Calculated properties

Compound  Space group  Theory  Remark  B0 [GPa]
Ta4Pd  I4/mmm  EAM (force field)  -  188
CaLaPtCu  P3m1, trigonal  PET-OMat-S (machine-learned potential)  -  59
Zr2GeC  R-3m, rhombohedral  PET-MAD-S 1.6 (machine-learned potential)  -  150
MgFeGa  I4mm, tetragonal  HISS  not the ground state; doubtful: it relaxed to a cell whose proportions differ from the given one's by over 8%  55
ZrCu2Ge  Fm-3m, cubic  HSE06  -  126
Mg4STe2Se  Pm  SevenNet-l3i5 (machine-learned potential)  -  39
Mg2AuRh  P4/mmm  PET-OMAD-S (machine-learned potential)  -  108
Pd7Tl  I4/mmm, tetragonal  HSE06  -  158
Cu2GeS2Se  Imm2  PBEsol  -  81
Ta2PtCu3  R-3m, rhombohedral  PBEsol  -  226
K2Ca2BiAs  P4mm, tetragonal  PBEsol  -  20
TiNiAs  P63/mmc, hexagonal  r2SCAN  doubtful: it relaxed to a cell whose proportions differ from the given one's by over 8%  151
Mo3S4SeTe  Cm, monoclinic  GFN1-xTB (tight binding)  doubtful: it relaxed to a cell whose proportions differ from the given one's by over 8%  63
Sc2AsS  R-3m, rhombohedral  MACE-MPA-0 (machine-learned potential)  -  85
L12 ScIr3  Pm-3m, cubic  PBEsol  -  274
RuAsP  Pmn21, orthorhombic  PET-OMat-S+D3(BJ) (machine-learned potential)  -  177